Simulation summary

Task: estimate the HSE result for N on Si's site near the interface of SiO2 on the polar faces of 4H-SiC (0.6 Å into the 4H-SiC from interface 2, the C face, (000-1), of 4H-SiC against SiO2, at a site bonded to 4 C) (remark: one site in one model; this method missed its lab check).
Answer: isotropic C-13 hyperfine coupling of the atom with the most spin (charge state -2) 119.6 MHz